DFT results

[DFT-HSE06] oxygen vacancy defect in a monoclinic-phase ZrO₂(010) capacitor with top and bottom TiN(001) electrodes and 5.5 more oxygen atoms per nm², interface 2, m-ZrO₂ side, 9.4 Å from the electrode's surface plane, site bonded to 3 Zr, 9.2×10¹³ /cm² (remark: one site in one model; another charge is nearly as low): defect charge state with E_F aligned to the electrode Fermi level = 2 e, electron transfer to the electrode from the defect (QTAIM/Bader), number of electrons = 0.78, shortest Zr···Zr distance across the vacancy site = 3.66 Å
[DFT-HSE06] N_O substitution in the TiN(001)/amorphous HfO₂/TiN(001) sandwich containing 5.2 extra O per nm², in amorphous HfO₂, 4.7 Å from the outermost electrode layer at interface 1, site with 3 Hf nearest neighbours, areal density 8.6×10¹³ cm⁻² (remark: one site in one model): defect charge state with E_F aligned to the electrode Fermi level = -1 e, electron transfer to the electrode from the defect (QTAIM/Bader), number of electrons = -0.31, nearest-neighbour distance of the N atom (N–Hf) = 2.08 Å, net atomic charge of N from Bader analysis = -1.77 e
[LAK] interstitial O in a stack of orthorhombic Hf0.5Zr0.5O2 between TiN(111) electrodes with 5.6 more O per nm², 7.5 Å from the electrode's outer plane at interface 1, in the orthorhombic Hf0.5Zr0.5O2, 6.3×10¹³ per cm² (remark: one site in one model; the oxide holds a little charge at the Fermi level): defect charge state with E_F aligned to the electrode Fermi level = -2 e
[LAK] vacancy on an O site in a stack of amorphous HfO₂ with Ti₃AlC(001) electrodes on both sides, in amorphous HfO₂, 7.4 Å from the outermost electrode layer at interface 2, site with 3 Hf nearest neighbours, areal density 7.2×10¹³ cm⁻² (remark: one site in one model): defect charge state with E_F aligned to the electrode Fermi level = 0.00 e, electron transfer to the electrode from the defect (QTAIM/Bader), number of electrons = 0.00
[DFT-HSE06] O vacancy in amorphous HfO₂ stack with Pt(111) electrodes, in amorphous HfO₂, 7.9 Å from the outermost electrode layer at interface 2, site with 3 Hf nearest neighbours, areal density 9.9×10¹³ cm⁻² (remark: one site in one model; run without spin): defect charge state with E_F aligned to the electrode Fermi level = 2 e, electron transfer to the electrode from the defect (QTAIM/Bader), number of electrons = 0.92, shortest Hf···Hf distance across the vacancy site = 3.43 Å
[DFT-HSE06] W(110)/monoclinic HfO₂(010)/W(110) heterostructure with 5.6 added O atoms per nm² and La replacing one Hf atom, interface 2, m-HfO₂ side, 10.6 Å from the electrode's surface plane, site bonded to 7 O, 9.4×10¹³ /cm² (remark: one site in one model): defect charge state with E_F aligned to the electrode Fermi level = -1 e, electron transfer to the electrode from the defect (QTAIM/Bader), number of electrons = -0.44, nearest-neighbour distance of the La atom (La–O) = 2.23 Å, net atomic charge of La from Bader analysis = 2.18 e
[DFT-r2SCAN] O vacancy in an Mo(110)-electrode stack of (010) m-HfO₂ holding 5.6 more O per nm², interface 1, m-HfO₂ side, 4.5 Å from the electrode's surface plane, site bonded to 3 Hf, 9.4×10¹³ /cm² (remark: one site in one model; another charge is nearly as low): defect charge state with E_F aligned to the electrode Fermi level = 2 e, electron transfer to the electrode from the defect (QTAIM/Bader), number of electrons = 0.93, shortest Hf···Hf distance across the vacancy site = 3.65 Å